Simulation summary

Formula; Symmetry; Method; Result
Rb3Sc2USe6; C2/m; r2SCAN+rVV10; "average Bader volume per Rb atom 27.7 Å^3; average Bader volume per Sc atom 11.2 Å^3; average Bader volume per U atom 22.2 Å^3; average Bader volume per Se atom 36.2 Å^3"
La₂YZrO; P4/mmm; r2SCAN+rVV10; "average Bader volume per La atom 27.6 Å^3; average Bader volume per Y atom 20.1 Å^3; average Bader volume per Zr atom 37.1 Å^3; average Bader volume per O atom 12.6 Å^3"
BiSc₈S₄; I4/m; r2SCAN meta-GGA; "average Bader volume per Bi atom 43.6 Å^3; average Bader volume per Sc atom 15.7 Å^3; average Bader volume per S atom 25.5 Å^3"
YPd₂In₃; Immm; r2SCAN meta-GGA; "average Bader volume per Y atom 15.9 Å^3; average Bader volume per Pd atom 23.0 Å^3; average Bader volume per In atom 22.4 Å^3"
CaFeZnP; P4/nmm; r2SCAN meta-GGA; "average Bader volume per Ca atom 14.6 Å^3; average Bader volume per Fe atom 11.4 Å^3; average Bader volume per Zn atom 25.4 Å^3; average Bader volume per P atom 23.9 Å^3"
CaRuGa₂; Pnma; r2SCAN meta-GGA; "average Bader volume per Ca atom 13.8 Å^3; average Bader volume per Ru atom 23.0 Å^3; average Bader volume per Ga atom 19.2 Å^3"
Y₂Co₂SnGeC; Cm; r2SCAN meta-GGA; "average Bader volume per Y atom 15.4 Å^3; average Bader volume per Co atom 14.2 Å^3; average Bader volume per Sn atom 26.1 Å^3; average Bader volume per Ge atom 22.5 Å^3; average Bader volume per C atom 13.5 Å^3"
La₃Pt₄Ga₄; Immm; r2SCAN meta-GGA; "average Bader volume per La atom 20.5 Å^3; average Bader volume per Pt atom 25.6 Å^3; average Bader volume per Ga atom 15.3 Å^3"
Sr₂MgAu₄Si₃; P4̄m2; r2SCAN meta-GGA; "average Bader volume per Sr atom 18.2 Å^3; average Bader volume per Mg atom 6.4 Å^3; average Bader volume per Au atom 27.4 Å^3; average Bader volume per Si atom 17.7 Å^3"
CsAgCu2S2; C2/m; r2SCAN+rVV10; "average Bader volume per Cs atom 38.1 Å^3; average Bader volume per Ag atom 27.2 Å^3; average Bader volume per Cu atom 19.0 Å^3; average Bader volume per S atom 30.2 Å^3"
Y3Rh8Cu; R3m; r2SCAN meta-GGA; "average Bader volume per Y atom 14.3 Å^3; average Bader volume per Rh atom 18.3 Å^3; average Bader volume per Cu atom 14.8 Å^3"
Rb2NpBr4F2; C2/m; r2SCAN+U; "average Bader volume per Rb atom 29.7 Å^3; average Bader volume per Np atom 18.6 Å^3; average Bader volume per Br atom 40.7 Å^3; average Bader volume per F atom 19.1 Å^3"